First-principles data

PBEsol run on Sn5S2Te3 (space group Fmmm), on the lattice of Pb5S2Te3 finished: average nearest-neighbour interatomic distance = 2.960 Å, mean distance between the tin site and the 6 closest atoms = 3.126 Å
r2SCAN run on Ge (space group Ia-3), -3% biaxial strain in the (111) plane finished: calculated band gap = 0.00 eV
HSE06 run on tetragonal Ba₃ZrHf₂O₉ (space group P4/mmm) finished: calculated band gap = 4.81 eV
r2SCAN run on monoclinic Co₂NiAl₄ (space group Cm) finished: cell volume per atom = 12.2 Å³/atom